Relaxed structures from a DFT study of interstitial H at the 90° Shockley partial in Si (Fd-3m)

They can include metastable forms and reference structures, such as a clean host or a free molecule. Learned potentials proposed many of the starting structures, and made any amorphous part.

The defect in the dipole's cell (HSi576, net moment 1 μB), relaxed in r2SCAN:
577
Lattice="18.8433 -18.9121 -0.0004 21.0148 18.9121 -0.0003 0 0 15.3992" pbc="T T T"
Si 16.449 -13.002 0.041
Si 23.084 -12.987 0.044
Si 18.665 -12.208 0.037
Si 25.256 -12.149 0.04
Si 11.927 -9.86 0.028
Si 7.474 -6.653 0.046
Si 9.706 -5.791 0.043
Si 30.668 3.436 0.007
Si 30.695 5.832 0.013
Si 32.939 6.649 0.037
Si 26.25 9.06 0.001
Si 28.488 9.862 0.027
Si 15.176 12.17 0.033
Si 21.761 12.205 0.031
Si 17.366 12.961 0.017
Si 23.974 12.997 0.042
Si 17.295 15.3 0.044
Si 21.009 -16.152 0.093
Si 16.542 -15.361 0.083
Si 9.698 -3.374 0.065
Si 31.85 -2.936 0.063
Si 5.075 -2.747 0.101
Si 38.038 -0.401 0.126
Si 35.812 0.387 0.137
Si 35.346 2.725 0.088
Si 8.644 2.899 0.128
Si 4.341 3.571 0.097
Si 23.881 15.357 0.08
Si 19.455 16.147 0.072
Si 31.657 -0.65 0.181
Si 2.494 0.403 0.177
Si 4.748 -0.391 0.252
Si 9.091 0.621 0.528
Si 11.358 0.629 1.424
Si 15.738 -0.4 1.695
Si 24.649 0.403 1.733
Si 19.892 -3.551 1.836
Si 13.148 -3.478 1.824
Si 26.47 -3.539 1.845
Si 15.447 -2.746 1.823
Si 22.128 -2.741 1.833
Si 22.392 -0.39 1.773
Si 28.887 -0.416 1.75
Si 17.998 0.391 1.762
Si 18.276 2.74 1.822
Si 24.949 2.75 1.841
Si 11.772 2.911 1.785
Si 20.512 3.545 1.837
Si 27.244 3.491 1.849
Si 13.986 3.596 1.806
Si 14.049 5.935 1.846
Si 15.269 -9.88 1.924
Si 21.95 -9.839 1.921
Si 28.521 -9.79 1.872
Si 17.505 -9.081 1.916
Si 24.147 -9.024 1.914
Si 30.742 -6.774 1.871
Si 17.547 -6.712 1.877
Si 24.174 -6.676 1.881
Si 13.083 -5.86 1.877
Si 19.781 -5.913 1.873
Si 26.382 -5.888 1.865
Si 28.688 -2.787 1.86
Si 20.625 5.903 1.872
Si 27.321 5.87 1.89
Si 29.579 6.636 1.95
Si 16.255 6.7 1.868
Si 22.856 6.698 1.883
Si 9.684 6.805 1.864
Si 16.281 9.043 1.907
Si 22.896 9.061 1.918
Si 11.905 9.819 1.87
Si 18.481 9.841 1.915
Si 25.127 9.849 1.93
Si 17.695 -16.152 2.008
Si 19.891 -15.352 2.009
Si 19.785 -12.996 1.966
Si 15.271 -12.267 1.957
Si 21.983 -12.195 1.962
Si 10.809 -9.032 1.952
Si 10.826 -6.626 1.956
Si 32.923 -5.964 1.964
Si 6.32 -5.885 1.977
Si 32.893 -3.624 2.028
Si 6.251 -3.513 2.014
Si 35.081 -2.867 1.994
Si 8.471 -2.65 2.025
Si 31.714 2.651 1.991
Si 5.439 2.769 2.033
Si 34.065 3.378 1.992
Si 7.566 3.664 2.04
Si 34.046 5.797 1.966
Si 7.507 5.996 1.969
Si 29.601 9.037 1.953
Si 18.453 12.192 1.953
Si 25.109 12.218 1.962
Si 20.649 12.993 1.962
Si 20.552 15.348 2.001
Si 22.745 16.148 2.013
Si 34.879 -0.54 2.066
Si 1.429 -0.403 2.097
H 33.418 -0.232 2.052
Si 39.038 0.401 2.082
Si 5.813 0.423 2.201
Si 31.088 0.357 2.185
Si 8.091 -0.311 2.387
Si 12.373 -0.306 3.419
Si 14.665 0.403 3.595
Si 27.781 0.367 3.643
Si 12.027 -2.649 3.74
Si 19.07 -0.406 3.696
Si 25.575 -0.396 3.713
Si 21.321 0.404 3.709
Si 14.991 2.747 3.723
Si 10.771 3.761 3.736
Si 18.627 -9.856 3.845
Si 25.223 -9.823 3.842
Si 14.159 -9.064 3.844
Si 20.842 -9.059 3.839
Si 27.419 -9.046 3.799
Si 14.193 -6.68 3.805
Si 20.873 -6.701 3.803
Si 27.422 -6.726 3.787
Si 29.64 -6.05 3.785
Si 16.447 -5.912 3.797
Si 23.085 -5.896 3.799
Si 29.651 -3.745 3.771
Si 16.548 -3.547 3.754
Si 23.181 -3.543 3.766
Si 18.808 -2.758 3.758
Si 25.395 -2.75 3.759
Si 28.301 2.688 3.812
Si 21.593 2.755 3.762
Si 17.213 3.535 3.75
Si 23.85 3.549 3.771
Si 17.319 5.891 3.789
Si 23.96 5.911 3.806
Si 10.777 6.066 3.776
Si 12.995 6.743 3.776
Si 19.535 6.691 3.801
Si 26.212 6.683 3.82
Si 19.573 9.048 3.837
Si 12.999 9.063 3.796
Si 15.197 9.833 3.834
Si 21.786 9.845 3.847
Si 21.007 -16.155 3.941
Si 16.526 -15.371 3.914
Si 16.438 -13.011 3.884
Si 23.081 -12.992 3.892
Si 18.656 -12.216 3.881
Si 25.253 -12.156 3.888
Si 11.922 -9.868 3.872
Si 7.475 -6.655 3.897
Si 9.707 -5.791 3.893
Si 9.7 -3.375 3.914
Si 35.324 2.717 3.92
Si 30.637 3.416 3.939
Si 4.339 3.568 3.946
Si 30.679 5.818 3.905
Si 32.927 6.638 3.887
Si 26.249 9.061 3.852
Si 28.489 9.86 3.879
Si 15.172 12.167 3.879
Si 21.76 12.205 3.883
Si 17.358 12.967 3.893
Si 23.974 12.996 3.893
Si 17.28 15.308 3.948
Si 23.881 15.355 3.932
Si 19.442 16.148 3.936
Si 31.772 -2.864 3.958
Si 5.075 -2.748 3.951
Si 37.961 -0.407 4.011
Si 2.495 0.402 4.028
Si 8.646 2.899 3.977
Si 4.75 -0.392 4.101
Si 35.696 0.371 4.053
Si 31.177 -0.618 4.359
Si 9.095 0.621 4.377
Si 11.361 0.629 5.273
Si 28.966 -0.64 5.36
Si 15.738 -0.4 5.547
Si 17.999 0.389 5.617
Si 24.571 0.42 5.647
Si 11.772 2.912 5.635
Si 28.518 -9.793 5.721
Si 30.735 -6.784 5.719
Si 17.553 -6.701 5.728
Si 24.151 -6.705 5.728
Si 13.084 -5.861 5.726
Si 19.784 -5.908 5.725
Si 26.355 -5.939 5.71
Si 26.403 -3.607 5.685
Si 13.149 -3.479 5.673
Si 19.889 -3.549 5.691
Si 28.61 -2.926 5.67
Si 15.448 -2.747 5.673
Si 22.121 -2.742 5.691
Si 22.344 -0.389 5.659
Si 18.276 2.738 5.673
Si 24.926 2.761 5.709
Si 20.511 3.544 5.691
Si 27.216 3.519 5.732
Si 13.986 3.596 5.656
Si 14.048 5.935 5.696
Si 20.625 5.902 5.723
Si 16.254 6.7 5.718
Si 22.856 6.698 5.736
Si 9.684 6.802 5.713
Si 11.902 9.812 5.721
Si 17.681 -16.153 5.849
Si 13.081 -13.03 5.815
Si 19.777 -13.001 5.812
Si 15.308 -12.221 5.805
Si 21.975 -12.205 5.81
Si 21.938 -9.852 5.769
Si 15.287 -9.85 5.773
Si 17.519 -9.064 5.765
Si 10.811 -9.035 5.801
Si 24.133 -9.045 5.763
Si 10.828 -6.628 5.804
Si 32.913 -5.976 5.804
Si 6.322 -5.886 5.827
Si 34.166 3.509 5.841
Si 27.311 5.889 5.756
Si 7.506 5.995 5.819
Si 29.572 6.646 5.82
Si 16.28 9.044 5.755
Si 29.599 9.044 5.811
Si 22.897 9.06 5.769
Si 18.481 9.837 5.769
Si 25.127 9.848 5.782
Si 18.454 12.186 5.811
Si 25.11 12.218 5.813
Si 20.647 12.995 5.812
Si 19.881 -15.356 5.853
Si 32.857 -3.642 5.865
Si 6.253 -3.514 5.862
Si 34.994 -2.775 5.856
Si 8.473 -2.65 5.874
Si 1.423 -0.404 5.941
Si 39.028 0.402 5.927
Si 31.931 2.674 5.853
Si 5.44 2.769 5.881
Si 7.567 3.664 5.889
Si 20.552 15.351 5.855
Si 22.745 16.149 5.863
Si 34.593 -0.432 5.983
Si 5.819 0.423 6.047
Si 8.095 -0.311 6.235
Si 32.3 0.334 6.151
Si 12.373 -0.306 7.27
Si 28.016 0.313 7.348
Si 14.665 0.403 7.447
Si 25.724 -0.397 7.496
Si 27.422 -6.729 7.638
Si 29.642 -6.052 7.637
Si 16.449 -5.909 7.648
Si 23.093 -5.891 7.65
Si 29.645 -3.748 7.609
Si 16.546 -3.545 7.607
Si 23.192 -3.535 7.618
Si 18.806 -2.757 7.614
Si 25.412 -2.743 7.602
Si 12.028 -2.649 7.59
Si 19.055 -0.404 7.563
Si 21.298 0.407 7.587
Si 14.989 2.748 7.574
Si 28.377 2.66 7.613
Si 21.586 2.757 7.621
Si 17.211 3.534 7.6
Si 23.842 3.556 7.636
Si 10.77 3.761 7.586
Si 17.318 5.889 7.637
Si 10.776 6.066 7.627
Si 12.995 6.743 7.626
Si 12.999 9.063 7.648
Si 16.45 -12.997 7.735
Si 23.08 -12.992 7.741
Si 18.666 -12.208 7.732
Si 25.252 -12.157 7.737
Si 11.926 -9.856 7.725
Si 18.633 -9.848 7.695
Si 25.222 -9.824 7.692
Si 14.165 -9.056 7.695
Si 20.848 -9.053 7.69
Si 27.419 -9.048 7.65
Si 7.476 -6.651 7.749
Si 14.195 -6.674 7.657
Si 20.879 -6.695 7.655
Si 9.708 -5.791 7.742
Si 30.707 5.799 7.741
Si 23.956 5.916 7.663
Si 19.534 6.689 7.652
Si 26.207 6.692 7.682
Si 32.943 6.656 7.738
Si 19.573 9.045 7.687
Si 26.248 9.067 7.708
Si 15.196 9.836 7.681
Si 21.786 9.846 7.697
Si 28.488 9.866 7.734
Si 15.169 12.171 7.722
Si 21.762 12.205 7.73
Si 17.347 12.993 7.729
Si 23.975 12.997 7.741
Si 21.006 -16.153 7.786
Si 16.549 -15.357 7.77
Si 9.701 -3.375 7.763
Si 31.776 -2.88 7.804
Si 5.078 -2.747 7.798
Si 37.948 -0.401 7.846
Si 35.35 2.749 7.777
Si 8.645 2.899 7.827
Si 30.714 3.383 7.758
Si 4.338 3.568 7.793
Si 17.254 15.346 7.773
Si 23.885 15.356 7.779
Si 19.43 16.155 7.779
Si 4.755 -0.391 7.944
Si 2.503 0.404 7.864
Si 35.68 0.391 7.88
Si 31.329 -0.598 8.18
Si 9.095 0.622 8.226
Si 11.36 0.629 9.123
Si 29.079 -0.606 9.184
Si 15.732 -0.399 9.403
Si 26.438 -3.579 9.53
Si 13.148 -3.478 9.525
Si 19.898 -3.544 9.542
Si 28.655 -2.891 9.513
Si 15.446 -2.746 9.526
Si 22.134 -2.738 9.541
Si 22.412 -0.389 9.488
Si 17.989 0.392 9.478
Si 24.678 0.402 9.451
Si 18.27 2.741 9.527
Si 24.964 2.75 9.542
Si 11.771 2.912 9.486
Si 20.504 3.546 9.545
Si 27.266 3.483 9.55
Si 13.984 3.599 9.508
Si 14.046 5.939 9.549
Si 15.293 -9.843 9.624
Si 21.946 -9.843 9.62
Si 28.518 -9.793 9.573
Si 17.524 -9.058 9.616
Si 24.142 -9.035 9.613
Si 30.738 -6.782 9.572
Si 17.558 -6.695 9.579
Si 24.166 -6.691 9.578
Si 13.085 -5.859 9.578
Si 19.791 -5.903 9.576
Si 26.372 -5.918 9.56
Si 20.622 5.902 9.575
Si 27.331 5.865 9.591
Si 16.255 6.698 9.565
Si 22.851 6.702 9.588
Si 9.683 6.802 9.564
Si 16.281 9.04 9.598
Si 22.895 9.064 9.619
Si 11.902 9.814 9.573
Si 18.479 9.844 9.611
Si 25.124 9.855 9.633
Si 18.45 12.197 9.645
Si 17.7 -16.145 9.7
Si 19.895 -15.349 9.704
Si 13.09 -13.02 9.667
Si 19.786 -12.994 9.663
Si 15.317 -12.213 9.657
Si 21.983 -12.198 9.66
Si 10.813 -9.029 9.652
Si 10.828 -6.624 9.656
Si 32.92 -5.981 9.654
Si 6.32 -5.88 9.676
Si 32.867 -3.649 9.711
Si 6.253 -3.51 9.711
Si 35.002 -2.766 9.705
Si 8.474 -2.649 9.723
Si 39.054 0.41 9.746
Si 31.959 2.659 9.708
Si 5.436 2.77 9.731
Si 34.181 3.521 9.694
Si 7.564 3.664 9.739
Si 7.504 5.995 9.669
Si 29.59 6.632 9.656
Si 29.606 9.037 9.655
Si 25.11 12.223 9.663
Si 20.647 12.996 9.657
Si 20.552 15.351 9.692
Si 22.746 16.15 9.706
Si 1.438 -0.401 9.774
Si 34.647 -0.416 9.84
Si 5.819 0.424 9.895
Si 32.366 0.319 10.028
Si 8.095 -0.311 10.084
Si 12.367 -0.306 11.121
Si 28.091 0.308 11.218
Si 25.781 -0.393 11.347
Si 14.657 0.404 11.299
Si 12.025 -2.649 11.441
Si 19.082 -0.403 11.403
Si 21.341 0.403 11.418
Si 14.987 2.748 11.425
Si 10.769 3.761 11.437
Si 18.64 -9.841 11.546
Si 25.226 -9.818 11.544
Si 14.169 -9.052 11.546
Si 20.855 -9.047 11.541
Si 27.423 -9.04 11.501
Si 14.198 -6.671 11.507
Si 20.888 -6.689 11.505
Si 27.43 -6.718 11.489
Si 29.649 -6.036 11.488
Si 16.452 -5.906 11.499
Si 23.103 -5.883 11.5
Si 29.663 -3.729 11.464
Si 16.551 -3.543 11.457
Si 23.212 -3.527 11.467
Si 18.813 -2.754 11.462
Si 25.437 -2.734 11.452
Si 28.397 2.66 11.465
Si 21.599 2.755 11.462
Si 17.208 3.538 11.453
Si 23.857 3.547 11.467
Si 17.316 5.895 11.489
Si 23.962 5.91 11.504
Si 10.775 6.067 11.478
Si 12.992 6.748 11.48
Si 19.532 6.692 11.5
Si 26.214 6.683 11.514
Si 19.572 9.047 11.53
Si 12.996 9.071 11.503
Si 26.25 9.062 11.549
Si 15.202 9.823 11.527
Si 21.785 9.848 11.546
Si 21.007 -16.151 11.64
Si 16.565 -15.347 11.621
Si 16.461 -12.988 11.586
Si 23.082 -12.989 11.593
Si 18.674 -12.201 11.583
Si 25.254 -12.153 11.589
Si 11.93 -9.852 11.576
Si 7.474 -6.649 11.594
Si 9.707 -5.79 11.593
Si 9.698 -3.374 11.615
Si 5.078 -2.746 11.647
Si 35.373 2.758 11.623
Si 30.731 3.387 11.601
Si 4.339 3.57 11.646
Si 30.716 5.803 11.588
Si 32.95 6.662 11.589
Si 28.488 9.868 11.574
Si 15.182 12.152 11.563
Si 21.761 12.206 11.578
Si 17.356 12.985 11.574
Si 23.974 12.999 11.591
Si 17.271 15.336 11.61
Si 23.884 15.358 11.626
Si 19.445 16.152 11.621
Si 31.803 -2.884 11.653
Si 38.019 -0.397 11.674
Si 2.505 0.406 11.71
Si 35.79 0.411 11.689
Si 8.643 2.9 11.677
Si 4.755 -0.39 11.793
Si 31.393 -0.598 12.036
Si 9.089 0.622 12.078
Si 11.355 0.629 12.975
Si 29.157 -0.589 13.09
Si 15.737 -0.399 13.245
Si 22.431 -0.387 13.336
Si 17.997 0.391 13.313
Si 24.704 0.402 13.299
Si 11.77 2.911 13.336
Si 28.519 -9.787 13.425
Si 30.734 -6.759 13.434
Si 17.562 -6.693 13.429
Si 24.173 -6.684 13.429
Si 13.084 -5.86 13.428
Si 19.795 -5.9 13.425
Si 26.38 -5.906 13.412
Si 26.458 -3.565 13.385
Si 13.148 -3.478 13.374
Si 19.906 -3.542 13.39
Si 28.677 -2.866 13.373
Si 15.446 -2.746 13.373
Si 22.146 -2.735 13.389
Si 18.276 2.741 13.372
Si 24.96 2.752 13.385
Si 20.512 3.546 13.387
Si 27.25 3.497 13.381
Si 13.983 3.597 13.357
Si 14.047 5.936 13.397
Si 20.624 5.904 13.421
Si 27.324 5.874 13.432
Si 16.253 6.703 13.419
Si 22.856 6.698 13.432
Si 9.684 6.807 13.415
Si 11.899 9.831 13.429
Si 13.101 -13.012 13.518
Si 19.785 -12.993 13.517
Si 15.325 -12.208 13.508
Si 21.983 -12.195 13.513
Si 15.297 -9.839 13.475
Si 21.949 -9.84 13.471
Si 17.528 -9.055 13.467
Si 10.812 -9.031 13.503
Si 24.145 -9.029 13.465
Si 10.828 -6.626 13.507
Si 32.937 -6.011 13.494
Si 6.32 -5.884 13.526
Si 32.905 -3.692 13.532
Si 35.029 -2.785 13.542
Si 34.201 3.532 13.544
Si 7.506 5.998 13.52
Si 29.578 6.652 13.486
Si 16.28 9.047 13.456
Si 29.601 9.048 13.496
Si 22.896 9.061 13.466
Si 18.482 9.835 13.458
Si 25.127 9.849 13.479
Si 18.458 12.183 13.487
Si 25.109 12.219 13.511
Si 20.651 12.994 13.507
Si 20.56 15.349 13.54
Si 17.694 -16.146 13.559
Si 19.89 -15.349 13.56
Si 6.25 -3.512 13.562
Si 8.47 -2.649 13.575
Si 1.452 -0.399 13.628
Si 34.785 -0.422 13.62
Si 39.076 0.412 13.599
Si 31.979 2.694 13.554
Si 5.438 2.771 13.582
Si 7.565 3.666 13.59
Si 22.752 16.15 13.556
Si 5.81 0.424 13.749
Si 32.578 0.389 13.749
Si 8.088 -0.311 13.936
Si 12.371 -0.306 14.969
Si 28.114 0.337 15.083
Si 14.663 0.403 15.145
Si 19.073 -0.404 15.243
Si 25.794 -0.388 15.21
Si 27.434 -6.705 15.343
Si 16.449 -5.909 15.347
Si 23.103 -5.881 15.35
Si 29.664 -3.673 15.342
Si 16.549 -3.545 15.304
Si 23.216 -3.525 15.318
Si 18.809 -2.756 15.307
Si 25.444 -2.728 15.306
Si 12.025 -2.649 15.29
Si 21.326 0.404 15.251
Si 14.99 2.748 15.272
Si 28.363 2.691 15.299
Si 21.597 2.755 15.309
Si 17.212 3.536 15.299
Si 23.857 3.547 15.315
Si 10.769 3.761 15.286
Si 17.319 5.893 15.338
Si 10.776 6.066 15.327
Si 12.994 6.744 15.326
Si 19.535 6.692 15.35
Si 13 9.065 15.347
Si 18.635 -9.848 15.397
Si 25.23 -9.813 15.394
Si 14.164 -9.058 15.396
Si 20.851 -9.049 15.391
Si 27.426 -9.03 15.353
Si 14.196 -6.676 15.358
Si 20.887 -6.691 15.354
Si 29.645 -5.995 15.354
Si 23.961 5.909 15.353
Si 26.214 6.68 15.365
Si 19.573 9.049 15.384
Si 15.198 9.835 15.388
Si 21.786 9.846 15.395
